{"formula": "monoclinic HfO2", "sg": "P21/c", "case": "Ru on Hf's site, charge 0, spin 1, about C1 symmetry, nucleus: Hf with 7 O at 2.04 to 2.22 Å, 3.16 Å from the atom with the most spin", "xc": "DD-PBE0 on HSE06 geometries", "remark": "hardly checked against measurements for such a metal; the isotropic part lacks core polarization", "isotropic component of the ¹⁷⁷Hf hyperfine tensor [MHz]": 9.49, "axial hyperfine constant b of hafnium-177 with A∥ = a + 2b [MHz]": 0.54}